DFT results

* In2SeS2 [P-3m1]: r²SCAN+rVV10 S-site Vzz -5.03 ×10²¹ V/m², S quadrupolar asymmetry parameter ηQ 0.00, absolute value of eQV_zz/h at the sulfur nucleus 8.44 MHz, highest S NQR frequency 4.22 MHz
* Ga₂Ba₄NaB₈O₁₈Br₃ [P4₂nm, No. 102]: r2SCAN Na-site Vzz -1.39 ×10²¹ V/m², Na quadrupolar asymmetry parameter ηQ 0.12, absolute value of eQV_zz/h at the sodium nucleus 3.49 MHz, highest Na NQR frequency 1.75 MHz, Ba-site Vzz -9.02 ×10²¹ V/m², Ba quadrupolar asymmetry parameter ηQ 0.93